Simulation summary

compound & symmetry & case & functional & remark & result \\
\hline
orthorhombic TiRuAl & Amm2, No. 38 & ε_[001] = +1.5%, uniaxial & PET-OMAD-S (machine-learned potential) & - & atomic volume 15 Å³ per atom \\
trigonal InGaNSb & P3m1, No. 156 & - & SevenNet-0 (machine-learned potential) & doubtful: it relaxed to a cell whose proportions differ from the given one's by over 8% & atomic volume 21 Å³ per atom \\
monoclinic MgAgInTe$_3$ & Cm, No. 8 & - & PET-MAD-S 1.6 (machine-learned potential) & - & shear modulus (VRH average) 10.91 GPa; Hill Young's modulus E$_H$ 29.89 GPa; Poisson's ratio (Hill) 0.370; polycrystalline longitudinal elastic wave velocity v$_l$ 3.203 km/s; shear sound speed (polycrystalline) 1.456 km/s; elastic-constant Debye temperature T$_D$ 151.0 K \\
triclinic C$_{20}$H$_{14}$F$_4$O$_4$ & P-1, No. 2 & P = 1 GPa & DD-r2SCANH & - & theoretical E$_g$ 4.8 eV \\